Calculated properties

compound & space group & case & method & remark & result \\
\hline
CaRuBi2O8 & P2/m & - & OFR2 & - & density of states within about 0.4 eV of the Fermi level 0.454 states/eV per atom \\
Fe2 P4 Sr1 & I4/mmm & copper replacing iron (CuFe), sublattice concentration 1/8 & r2SCAN & doubtful: the average over energy may be far from the value at the Fermi level itself, and can even change the other way & density of states within about 0.4 eV of the Fermi level 0.534 states/eV per atom \\
CaPt7Sb2P2 & I4/mmm & - & r2SCAN+SOC & - & density of states within about 0.4 eV of the Fermi level 0.351 states/eV per atom \\
Al3 W1 & Pmm2 & neutral tungsten-on-aluminum antisite defect (WAl) (site 1 of 3), 32-atom supercell & OFR2 & - & density of states within about 0.4 eV of the Fermi level 0.386 states/eV per atom \\
Cu2 Ga1 Pt1 Sc4 & R$\bar{3}$m & tungsten replacing scandium (WSc) (14-fold site), sublattice concentration 1/16 & PBEsol & - & density of states within about 0.4 eV of the Fermi level 0.699 states/eV per atom \\
YPdSn & P31m & Pt substituting for Pd (next to 6 Sn and 3 Y), 1 in 9 & r2SCAN & - & density of states within about 0.4 eV of the Fermi level 0.371 states/eV per atom \\
ScZrFeSi2 & C2/m & - & HSE12s & - & density of states within about 0.4 eV of the Fermi level 0.446 states/eV per atom \\
Au1 Mg1 Sc2 & P4/mmm & neutral scandium-site vacancy (VSc), 32-atom supercell & r2SCAN+D3(BJ) & - & density of states within about 0.4 eV of the Fermi level 0.623 states/eV per atom \\
C1 N1 Ta4 & C2/m & neutral tantalum-site vacancy (VTa) (next to 1 C and 2 N), 36-atom supercell & HSE06 & - & density of states within about 0.4 eV of the Fermi level 0.246 states/eV per atom \\
Ca2 Pd1 Zn7 & C222 & yttrium replacing calcium (YCa), sublattice concentration 1/6 & PBEsol & doubtful & density of states within about 0.4 eV of the Fermi level 0.420 states/eV per atom \\
MgAg5Ga6 & C2/m & neutral Mg-on-Ga antisite (site 2 of 2), 36-atom cell & HSE06 & - & density of states within about 0.4 eV of the Fermi level 0.287 states/eV per atom \\
SrRu2Ga5 & C2/m & - & rVV10 & - & density of states within about 0.4 eV of the Fermi level 0.540 states/eV per atom \\
Pt2CuAl & P4/mmm & - & r2SCAN+SOC & - & density of states within about 0.4 eV of the Fermi level 0.211 states/eV per atom \\
Sc3IrO7 & C2221 & neutral Sc interstitial, 44-atom cell & r2SCAN & not the ground state; doubtful: the average over energy may be far from the value at the Fermi level itself, and can even change the other way & density of states within about 0.4 eV of the Fermi level 0.143 states/eV per atom; spin polarisation near the Fermi level -87.82 % \\
CaMg5Sc4 & P4/mmm & La substituting for Sc (next to 8 Mg and 6 Sc), 1 in 16 & HSE06 & - & density of states within about 0.4 eV of the Fermi level 0.752 states/eV per atom \\
O5 Ru1 Sr3 & Immm & - & PBEsol & - & density of states within about 0.4 eV of the Fermi level 0.380 states/eV per atom; spin polarisation near the Fermi level -11.10 %; largest spin moment on one atom 0.309 μB \\
Mg6ZnAl & P-6m2 & - & HSE06 & - & density of states within about 0.4 eV of the Fermi level 0.322 states/eV per atom \\
Y4TeSe2 & R-3m & - & PBEsol & - & density of states within about 0.4 eV of the Fermi level 0.605 states/eV per atom; shear modulus (Hill average) 33.74 GPa; Young's modulus (Hill average) 86.77 GPa; elastic constant C11 114.9 GPa; elastic constant C12 27.39 GPa; elastic constant C13 54.79 GPa \\
Al1 Au2 Ca1 & R$\bar{3}$m & zirconium replacing calcium (ZrCa), sublattice concentration 1/8 & LDA & - & density of states within about 0.4 eV of the Fermi level 0.460 states/eV per atom \\
pyrite-type iridium dioxide & - & cadmium replacing iridium (CdIr), 6.25% Cd substitution & r2SCAN & - & density of states within about 0.4 eV of the Fermi level 0.598 states/eV per atom \\
Ni2 Rh5 & I4/mmm & neutral rhodium-site vacancy (VRh) (site 3 of 3), 35-atom supercell & optPBE-vdW & - & density of states within about 0.4 eV of the Fermi level 1.581 states/eV per atom; spin polarisation near the Fermi level -8.65 %; largest spin moment on one atom 0.389 μB \\
Ti5In2N3 & R-3m & - & N12 & - & density of states within about 0.4 eV of the Fermi level 0.544 states/eV per atom \\
Ni4 Pt1 U1 & R3m & - & HISS & - & density of states within about 0.4 eV of the Fermi level 0.549 states/eV per atom \\
ordered Sn$_{0.5}$Si$_2$Ge$_{1.5}$C & Cm & bismuth replacing silicon (BiSi) (next to 2 C), sublattice concentration 1/12 & HISS & - & density of states within about 0.4 eV of the Fermi level 0.113 states/eV per atom \\